Calculations on the reaction CHCH(C)O* → CHCHO* + C* on Mo(111) with harmonic transition-state theory on rev-vdW-DF2 (remark: this method missed its lab check on barriers) yield a log10 kf(200 °C) in s⁻¹ of 3.2, a log10 kf(300 °C) in s⁻¹ of 5.0, a log10 kf(400 °C) in s⁻¹ of 6.3 and a log10 of the site-normalized backward rate constant in s⁻¹ at unit coverages, 300 °C of 5.7.
Calculations on the surface reaction O3_ads → O2_ads + O_ads on single-crystal Ru(10-15) with harmonic transition-state theory on optB88-vdW//rev-vdW-DF2 (remark: the same calculation in rev-vdW-DF2 missed its lab check on barriers; it probably has a faster way to split; no saddle, as the path falls straight to the products; further bonds break past the saddle) yield a log10 kf(200 °C) in s⁻¹ of 10.1, a log10 kf(300 °C) in s⁻¹ of 10.5, a log10 kf(400 °C) in s⁻¹ of 10.7, a log10 of the site-normalized backward rate constant in s⁻¹ at unit coverages, 300 °C of -18.1 and a log10 of the reaction probability per incident gas molecule at 300 °C of 0.0.